Rh2 Sn3 Sr2 [No. 12], 119Sn nuclear gamma resonance (NGR) spectrum
functional: r2SCAN
mean isomer shift against CaSnO3 or SnO2: 1.86 mm/s

Cu1 Sn6 Sr2 [No. 38], 119Sn nuclear gamma resonance (NGR) spectrum
functional: r2SCAN
mean isomer shift against CaSnO3 or SnO2: 2.19 mm/s

ordered Na<sub>0.5</sub>Li<sub>0.5</sub>SnI<sub>3</sub> [No. 146], 119Sn nuclear gamma resonance (NGR) spectrum
functional: r2SCAN+rVV10
mean isomer shift against CaSnO3 or SnO2: 4.00 mm/s

Al1 Pt15 Sn4 [No. 123], 119Sn nuclear gamma resonance (NGR) spectrum
functional: r2SCAN
mean isomer shift against CaSnO3 or SnO2: 1.43 mm/s

Ba2 Pt1 Sn3 [No. 25], 119Sn nuclear gamma resonance (NGR) spectrum
functional: r2SCAN
mean isomer shift against CaSnO3 or SnO2: 2.03 mm/s

Ce3 Pb4 Sn3 [No. 65], 119Sn nuclear gamma resonance (NGR) spectrum
functional: r2SCAN
mean isomer shift against CaSnO3 or SnO2: 2.30 mm/s

Al4 Sn9 Sr7 [No. 42], 119Sn nuclear gamma resonance (NGR) spectrum
functional: r2SCAN
mean isomer shift against CaSnO3 or SnO2: 2.04 mm/s

Ag2 Sn3 Y2 [No. 63], 119Sn nuclear gamma resonance (NGR) spectrum
functional: r2SCAN
mean isomer shift against CaSnO3 or SnO2: 1.85 mm/s